* ordered TlScTe₁.₅Se₀.₅ in R3̄m, #166, gap: G0W0, wavelength: 365, period: 100, width: 30, height: 150: Meep, on r²SCAN with the gap of G0W0 from r²SCAN ER of the wire-grid polarizer (WGP) at 365 nm 24.0 dB, wire-grid transmission for the passed polarisation at 365 nm 66 %
* InRh₄Sc₃ in Im3̄m, #229: Meep, on r²SCAN ER of the wire-grid polarizer (WGP) at 365 nm 26.9 dB, wire-grid transmission for the passed polarisation at 365 nm 66 %
* As₂Ru₂Sr in I4/mmm, #139: Meep, on r²SCAN ER of the wire-grid polarizer (WGP) at 365 nm 15.8 dB, wire-grid transmission for the passed polarisation at 365 nm 64 %
* Dy2Ge6Se9 in R-3m: Meep, on r²SCAN with the gap of HSE06 ER of the wire-grid polarizer (WGP) at 365 nm 34.4 dB, wire-grid transmission for the passed polarisation at 365 nm 67 %